DFT results

With r2SCAN+SOC, we obtain for the (110) monoclinic Fr1 Pb1 Sb1 surface (C2/m, monoclinic) (8.6 Å thick film) an ionisation energy of 3.6 eV.
Calculations on tetragonal Fe1 La1 Mn1 Si2 (I-4m2, tetragonal) with TASK yield an electronic DOS in a window of about ±0.4 eV centered on the Fermi energy of 0.678 states/eV per atom, a spin polarization ratio near the Fermi energy of -56.18 % and a maximum site-projected spin moment of 3.743 Bohr magnetons.
With r2SCAN+D4, we obtain for triclinic In1 S1 (P-1, triclinic) a computed VBM–CBM gap of 1.5 eV. As measured, In1 S1 (orthorhombic, Pnnm) has a band gap of 1.9 eV.
With r²SCAN, we obtain for a neutral F vacancy in CdRhF6 (R-3) (32-atom cell, from the pure elements) a formation energy E_f of 3.2 eV.